Computed values

HISS gives the (100) surface of GaAlNAs in Pmn21 (6.9 Å film) an electron affinity χ of 3.4 eV.